Compound	Space group	System	measured	Theory	Result
Sc2Si	Cmcm, no. 63	-	-	r²SCAN+SOC	volume 20.5 Å³/atom
tetragonal hafnium oxide	-	-1.2% biaxial strain in the (001) plane	unstrained HfO2 (phase not stated): density = 10.2 g/cm³	r²SCAN	lattice constant a 3.518 Å; lattice constant c 5.202 Å; density 10.86 g/cm³; mean distance to the nearest neighbour 2.038 Å; shortest distance from O to its first shell of neighbours 2.038 Å; longest distance from O to its first shell of neighbours 2.038 Å